* interstitial O near the interface of amorphous Al2O3 on amorphous InGaZnO4, 0.5 Å into the amorphous InGaZnO4 from interface 1, bonded to 1 O at charge +2, bonded to 2 Ga + 1 Zn at charge -2: HSE06 (remark: one site in one model; a metastable level; includes a wider rearrangement of the stack; the defect moves or rebonds away from this site; not converged with the cell's size; this method missed its lab check; includes rebonding) vertical level above valence band of amorphous InGaZnO4 (charge -1 to -2) 2.83 eV, relaxation energy after the vertical transition (charge -1 to -2) 1.79 eV, mass-weighted displacement ΔQ between the charge states (-1/-2) 9.2 amu^½ Å
* H interstitial near the amorphous SiO₂/amorphous InGaZnO₄ interface, 1.9 Å into the amorphous InGaZnO4 from interface 2, bonded to 1 O at charge +1, bonded to 1 O at charge -1: HSE06 (remark: one site in one model; a metastable level; the glass itself may hold the carrier; the H stays a proton, with its electrons on the stack's own atoms; this method missed its lab check; includes rebonding) vertical level above valence band of amorphous InGaZnO4 (charge 0 to -1) 3.53 eV, relaxation energy after the vertical transition (charge 0 to -1) 1.39 eV, vertical level above valence band of amorphous InGaZnO4 (charge -1 to 0) 0.75 eV, relaxation energy after the vertical transition (charge -1 to 0) 1.40 eV, mass-weighted displacement ΔQ between the charge states (0/-1) 7.1 amu^½ Å